Formula  Space group  Case  Theory  Remark  Result
wurtzite GaN  P6₃mc  Ca-on-Ga substitution neighboring a F interstitial, charge -2, Cs symmetry, local vibrational mode: the highest of 8 found about its light atoms, mostly of atoms other than the defect's F  r2SCAN  further local modes may be missing  isotope shift of the harmonic wavenumber (¹⁵N in place of ¹⁴N at an N 2.40 Å from the defect's F) -10.0 cm-1
2H-WS₂  P6₃/mmc  C-on-S substitution neighboring a C-on-S substitution, 2H polytype, at the measured lattice, charge -2, D3h symmetry, local vibrational mode: the 3rd highest of 5, shared by the defect's C and C  r2SCAN  -  isotope shift of the harmonic wavenumber (¹³C in place of ¹²C at both of the defect's C) -25.3 cm-1
MgO  Fm-3m  B-on-Mg substitution neighboring a F-on-O substitution, charge +2, Cs symmetry, local vibrational mode: the 2nd highest of 4  r2SCAN  its lab check passed, but had no case like this  isotope shift of the harmonic wavenumber (¹⁰B in place of ¹¹B at the defect's B) 41.4 cm-1
zinc-blende GaP  F-43m  N-on-P substitution neighboring a H interstitial, charge +1, C3v symmetry, local vibrational mode: the highest of 4, mainly a stretch of N-H  r2SCAN  -  isotope shift of the harmonic wavenumber (D in place of the defect's H) -898.9 cm-1; harmonic H/D wavenumber ratio (D in place of the defect's H) 1.370; isotope shift of the harmonic wavenumber (¹⁵N in place of ¹⁴N at the defect's N) -7.1 cm-1
Ge-I  -  substitutional C impurity neighboring a substitutional S impurity, at the measured lattice, charge 0, C3v symmetry, local vibrational mode: the highest of 2, 2-fold degenerate  r2SCAN  -  isotope shift of the harmonic wavenumber (¹³C in place of ¹²C at the defect's C) -24.8 cm-1
o-HfO₂  Pca2₁  C-on-O substitution neighboring a Si-on-Hf substitution, charge +4, at a 4-fold site of O, C1 symmetry, local vibrational mode: the 5th highest of 5  r2SCAN  its lab check passed, but had no case like this; may lie within the host's longitudinal optical band  isotope shift of the harmonic wavenumber (¹³C in place of ¹²C at the defect's C) -3.9 cm-1; isotope shift of the harmonic wavenumber (³⁰Si in place of ²⁸Si at the defect's Si) -0.9 cm-1; isotope shift of the harmonic wavenumber (¹⁸O in place of ¹⁶O at an O 1.68 Å from the defect's Si) -15.2 cm-1
wurtzite ZnO  P63mc  Cu on Zn's site next to interstitial Li, charge 0, Cs symmetry, local vibrational mode: the 5th highest of 7, mainly a stretch of O-Li, in a phonon gap  r2SCAN  its lab check passed, but had no case like this  isotope shift of the harmonic wavenumber (⁶Li in place of ⁷Li at the defect's Li) 4.1 cm-1; isotope shift of the harmonic wavenumber (¹⁸O in place of ¹⁶O at an O 2.13 Å from the defect's Li) -6.6 cm-1
c-Si  -  substitutional S impurity neighboring a C interstitial, charge +1, Cs symmetry, local vibrational mode: the 2nd highest of 2  r2SCAN  -  isotope shift of the harmonic wavenumber (³⁴S in place of ³²S at the defect's S) -2.2 cm-1; isotope shift of the harmonic wavenumber (¹³C in place of ¹²C at the defect's C) -24.5 cm-1; isotope shift of the harmonic wavenumber (³⁰Si in place of ²⁸Si at a Si 1.89 Å from the defect's C) -2.3 cm-1
cubic InP  F-43m  O-on-P substitution neighboring a Si-on-In substitution, charge +2, Cs symmetry, local vibrational mode: the 2nd highest of 7 found about its light atoms, an asymmetric P-Si-P stretch  r2SCAN  the defect has a further local mode, which wasn't calculated  isotope shift of the harmonic wavenumber (¹⁸O in place of ¹⁶O at the defect's O) -0.6 cm-1; isotope shift of the harmonic wavenumber (³⁰Si in place of ²⁸Si at the defect's Si) -8.7 cm-1
theta-Al2O3  C2/m  Ga on Al's site next to interstitial H, charge -1, C1 symmetry, local vibrational mode: the highest of 3, an asymmetric Al-H-Al stretch  r2SCAN  -  isotope shift of the harmonic wavenumber (D in place of the defect's H) -588.9 cm-1; harmonic H/D wavenumber ratio (D in place of the defect's H) 1.397
BN  F-43m  S on N's site next to interstitial H, charge 0, C3v symmetry, local vibrational mode: the highest of 2, mainly a stretch of B-H  r2SCAN  -  isotope shift of the harmonic wavenumber (D in place of the defect's H) -803.2 cm-1; harmonic H/D wavenumber ratio (D in place of the defect's H) 1.379; isotope shift of the harmonic wavenumber (¹⁰B in place of ¹¹B at a B 1.14 Å from the defect's H) 5.7 cm-1
bixbyite In₂O₃  Ia-3  Si-on-In substitution neighboring a Si-on-In substitution, charge +2, C1 symmetry, local vibrational mode: the 7th highest of 8 found about its light atoms  r2SCAN  its lab check passed, but had no case like this; further local modes may be missing  isotope shift of the harmonic wavenumber (³⁰Si in place of ²⁸Si at both of the defect's Si) -4.6 cm-1
zinc-blende GaAs  -  Zn-on-Ga substitution neighboring a Li interstitial, charge 0, C2v symmetry, local vibrational mode: the 3rd highest of 3  r2SCAN  -  isotope shift of the harmonic wavenumber (⁶Li in place of ⁷Li at the defect's Li) 25.0 cm-1
4H-SiC  -  Ga-on-Si substitution neighboring a Si-on-C antisite defect, 4H polytype, charge 0, Cs symmetry, local vibrational mode: the highest of 2, in a phonon gap  r2SCAN  its lab check passed, but had no case like this  isotope shift of the harmonic wavenumber (³⁰Si in place of ²⁸Si at the defect's Si) -10.0 cm-1
cuprite Cu₂O  -  vacant Cu site neighboring a H interstitial, charge 0, C3v symmetry, local vibrational mode: the 2nd highest of 5, a bend or wag of H across its bond to O, 2-fold degenerate  r2SCAN  may depend on the cell's size and k-points  isotope shift of the harmonic wavenumber (D in place of the defect's H) -316.6 cm-1; harmonic H/D wavenumber ratio (D in place of the defect's H) 1.379
HfZrO4  Pc  C on O's site next to La on Hf's site, polar orthorhombic phase, Hf and Zr in alternate (001) planes, charge +1, at a 4-fold site of O, C1 symmetry, local vibrational mode: the only one  r2SCAN  its lab check passed, but had no case like this  isotope shift of the harmonic wavenumber (¹³C in place of ¹²C at the defect's C) -22.2 cm-1
cubic Sc₂O₃  Ia-3  N-on-O substitution neighboring a vacant Sc site, charge -3, C1 symmetry, local vibrational mode: the only one found about its light atoms, mainly a stretch of Sc-N  r2SCAN  its lab check passed, but had no case like this; the defect has a further local mode, which wasn't calculated; may lie within the host's longitudinal optical band  isotope shift of the harmonic wavenumber (¹⁵N in place of ¹⁴N at the defect's N) -5.4 cm-1
rhombohedral LaAlO3  R-3c  Mg on Al's site next to N on O's site, charge +4, C1 symmetry, local vibrational mode: the highest of 4 found about its light atoms, mainly a stretch of O-N  r2SCAN  its lab check passed, but had no case like this  isotope shift of the harmonic wavenumber (¹⁵N in place of ¹⁴N at the defect's N) -23.1 cm-1; isotope shift of the harmonic wavenumber (¹⁸O in place of ¹⁶O at an O 1.29 Å from the defect's N) -20.8 cm-1
wurtzite AlN  P6₃mc  B-on-Al substitution neighboring an Y-on-Al substitution, charge +1, Cs symmetry, local vibrational mode: the highest of 2, mainly a stretch of N-B  r2SCAN  -  isotope shift of the harmonic wavenumber (¹⁰B in place of ¹¹B at the defect's B) 33.1 cm-1; isotope shift of the harmonic wavenumber (¹⁵N in place of ¹⁴N at an N 1.46 Å from the defect's B) -11.6 cm-1
C  Fd-3m  Ge on C's site next to interstitial C, charge -2, Cs symmetry, local vibrational mode: the highest of 5 found about its light atoms, mainly a stretch of C-C  r2SCAN  the defect has a further local mode, which wasn't calculated  isotope shift of the harmonic wavenumber (¹³C in place of ¹²C at the defect's C) -41.6 cm-1; isotope shift of the harmonic wavenumber (¹³C in place of ¹²C at a C 1.33 Å from the defect's C) -24.7 cm-1
hexagonal La2O3  P-3m1  N on O's site next to Si on La's site, charge 0, at a 4-fold site of O, C1 but nearly Cs symmetry, local vibrational mode: the 2nd highest of 5  r2SCAN  its lab check passed, but had no case like this  isotope shift of the harmonic wavenumber (³⁰Si in place of ²⁸Si at the defect's Si) -12.0 cm-1
monoclinic ZrO2  P21/c  N on O's site next to Sr on Zr's site, charge -1, at a 3-fold site of O, C1 symmetry, local vibrational mode: the only one, mainly a stretch of O-N  r2SCAN  its lab check passed, but had no case like this; may lie within the host's longitudinal optical band  isotope shift of the harmonic wavenumber (¹⁵N in place of ¹⁴N at the defect's N) -15.7 cm-1; isotope shift of the harmonic wavenumber (¹⁸O in place of ¹⁶O at an O 1.52 Å from the defect's N) -13.0 cm-1
2H-MoS₂  P6₃/mmc  Se-on-S substitution neighboring a H interstitial, 2H polytype, at the measured lattice, charge 0, C1 symmetry, local vibrational mode: the 2nd highest of 3, a bend or wag of H across its bond to S  r2SCAN  -  isotope shift of the harmonic wavenumber (³⁴S in place of ³²S at an S 1.40 Å from the defect's H) -0.8 cm-1
tetragonal GeO₂  -  N-on-O substitution neighboring a vacant O site, charge +4, C1 but nearly Cs symmetry, local vibrational mode: the 2nd highest of 2, mainly a stretch of Ge-N  r2SCAN  its lab check passed, but had no case like this  isotope shift of the harmonic wavenumber (¹⁵N in place of ¹⁴N at the defect's N) -27.5 cm-1